Computed values

At the r2SCAN+D3(BJ) level, HfP2O6ClF [#156] (remark: doubtful: the cell and its end members may not have kept one structure) shows an energy of mixing from HfP2O6F2 and HfP2O6Cl2 in the P-3m1 structure of -2.825 meV/atom.